We ran PBEsol on InSc₄YN₆ in Cm (-4.5% [010] uniaxial strain, lateral dimensions fixed) and found that its hole mass (harmonic mean over directions) is 0.423 m_e and its uniaxial stress, positive in tension is -21.06 GPa.
We ran PBE on ZnHgS₂ in R3m (pressure: 4 GPa) (remark: without LO-TO splitting) and found that its top optical phonon is 335 cm-1.